Calculated properties

When C at a substitutional site neighboring Au at a substitutional site in diamond cubic Si (space group Fd-3m) (charge -1, spin 1, about C3v symmetry, nucleus: Si with 3 Si at 2.35 Å and 1 Au at 2.47 Å, 2.47 Å from the atom with the most spin, mean of 3 alike) is calculated with HSE (remark: the isotropic part lacks core polarization), the ²⁹Si principal hyperfine coupling constant (smallest in magnitude) is -80.5 MHz, the ²⁹Si principal hyperfine coupling constant (intermediate in magnitude) is -81.0 MHz and the silicon-29 hyperfine interaction along the principal axis of strongest coupling is -124 MHz.